DFT results

Crystal	System	Functional	Remark	Result
the reaction CH3OH* → CH3O* + H* on Ir(211) precovered with 1.6 acac per nm²	1.82 nm² cell, acac: acetylacetonate	harmonic transition-state theory on r²SCAN+rVV10//rev-vdW-DF2	the same calculation in rev-vdW-DF2 missed its lab check on clean surfaces' barriers; the layer has a lower arrangement that the search missed; the barrier may be too high, as the path starts above the reactants' lowest state; the search may have missed a lower arrangement of the layer	log10 of the rate constant of the forward reaction in s⁻¹ at 200 °C 4.5; log10 of the rate constant of the forward reaction in s⁻¹ at 300 °C 6.1; log10 of the rate constant of the forward reaction in s⁻¹ at 400 °C 7.2; log10(k$_{rev}$/s⁻¹) at 300 °C, per site at unit coverages 0.0
reaction IrCl3* + Si* → IrCl2* + SiCl* on Si-terminated IrSi(011) (axes b < a < c) precovered with 7.6 Si per nm²	lateral cell area: 1.57 nm²	harmonic transition-state theory on r²SCAN+rVV10//rev-vdW-DF2	the same calculation in rev-vdW-DF2 missed its lab check on clean surfaces' barriers; an adsorbed state may be short-lived; it may split as it lands; the surface itself rearranges; may be too fast, as any rise to the separated fragments isn't counted	lg(k$_{f}$/s⁻¹) at 200 °C, site-normalised, unit coverages 2.3; lg(k$_{f}$/s⁻¹) at 300 °C, site-normalised, unit coverages 4.2; lg(k$_{f}$/s⁻¹) at 400 °C, site-normalised, unit coverages 5.5
reaction Pt(acac)* + O* → Pt* + CH$_{3}$C(O)$_{2}$CHC(CH$_{3}$)O* on Pt(111)	acac: acetylacetonate	harmonic transition-state theory on optB88-vdW//rev-vdW-DF2	the same calculation in rev-vdW-DF2 missed its lab check on barriers; the path may rise further; the barrier may be too low, as DFT didn't follow the whole path; only an estimate, as no saddle converged	lg(k$_{f}$/s⁻¹) at 200 °C, site-normalised, unit coverages -7.3; lg(k$_{f}$/s⁻¹) at 300 °C, site-normalised, unit coverages -4.1; lg(k$_{f}$/s⁻¹) at 400 °C, site-normalised, unit coverages -1.8; log10(k$_{rev}$/s⁻¹) at 300 °C, per site at unit coverages 5.5
the reaction Mo(CH2CHCHCH2)(CH2CHCCH2)* → Mo(CH2CHCHCH2)* + CH2CHCCH2* on Mo(110)	-	harmonic transition-state theory on rev-vdW-DF2	this method missed its lab check on barriers	log10 of the rate constant of the forward reaction in s⁻¹ at 200 °C 5.9; log10 of the rate constant of the forward reaction in s⁻¹ at 300 °C 7.2; log10 of the rate constant of the forward reaction in s⁻¹ at 400 °C 8.2; log10(k$_{rev}$/s⁻¹) at 300 °C, per site at unit coverages 3.8
surface reaction MoOCl$_{4}$* + H* ⟶ MoOCl$_{3}$* + HCl* over Si-terminated Mo$_{3}$Si(110) with 14.8 nm⁻² of preadsorbed H	lateral cell area: 1.35 nm²	harmonic transition-state theory on optB88-vdW//rev-vdW-DF2	the same calculation in rev-vdW-DF2 missed its lab check on clean surfaces' barriers; the layer rearranges into a higher form than its reference, and a lower one may exist; it may split as it lands; the barrier may be too high, as the path starts above the reactants' lowest state; the barrier may be too low, as DFT didn't follow the whole path; may be too fast, as any rise to the separated fragments isn't counted	lg(k$_{f}$/s⁻¹) at 200 °C, site-normalised, unit coverages -6.5; lg(k$_{f}$/s⁻¹) at 300 °C, site-normalised, unit coverages -2.9; lg(k$_{f}$/s⁻¹) at 400 °C, site-normalised, unit coverages -0.4
the reaction SiI2* → SiI* + I* on Si/Ti-terminated Ti5Si3(0001)	-	harmonic transition-state theory on RPBE//rev-vdW-DF2	the program warned about an electronic state; further bonds break past the saddle	log10 of the rate constant of the forward reaction in s⁻¹ at 200 °C 1.5; log10 of the rate constant of the forward reaction in s⁻¹ at 300 °C 3.5; log10 of the rate constant of the forward reaction in s⁻¹ at 400 °C 4.9; log10(k$_{rev}$/s⁻¹) at 300 °C, per site at unit coverages -3.7; reactive sticking coefficient at 300 °C (log10) 0.0
reaction Ru(EtCp)(dmpd)* → Ru(CH3C(CH)CHC(CH2)CH3)(EtCp)* + H* on Ru(0001) precovered with 7.5 CO per nm²	1.59 nm² cell, dmpd: 2,4-dimethylpentadienyl	harmonic transition-state theory on rev-vdW-DF2	this method missed its lab check on clean surfaces' barriers; may be too fast, as any rise to the separated fragments isn't counted	log10 of the rate constant of the forward reaction in s⁻¹ at 200 °C 9.0; log10 of the rate constant of the forward reaction in s⁻¹ at 300 °C 9.7; log10 of the rate constant of the forward reaction in s⁻¹ at 400 °C 10.2
CH$_{3}$CHCH* dissociation to CH$_{3}$CCH* and H* on NiSi(010) with mixed Ni/Si termination (indexed with b < a < c)	-	harmonic transition-state theory on RPBE//rev-vdW-DF2	-	log10 of the rate constant of the forward reaction in s⁻¹ at 200 °C 6.7; log10 of the rate constant of the forward reaction in s⁻¹ at 300 °C 7.8; log10 of the rate constant of the forward reaction in s⁻¹ at 400 °C 8.6; log10(k$_{rev}$/s⁻¹) at 300 °C, per site at unit coverages 5.8